Simulation summary

Compound; Space group; System; Method; Volume per atom [Å³ per atom]
Ag2HfLiNaS4; P-42m, #111; (001) in-plane biaxial strain of +1%; SCAN; 24.5